a shorted capacitor of wurtzite Al0.67Sc0.33N (0001) between Ru-ended RuAl(001) electrodes, 8 cation planes thick, ordered alloy with zigzag chains of the rarer cation, CsCl-type RuAl strained to fit the film, abrupt single-domain model, polarized from bottom to top, with one N moved from the film's outermost layer into the electrode at the bottom interface, one per 83 Å², neutral cell by spin-polarized r²SCAN+rVV10 on geometries relaxed without spin (remark: not checked against measurements; the electrode is strained by up to 5.5%) => energy cost of moving the N atom from the film into the electrode 2.03 eV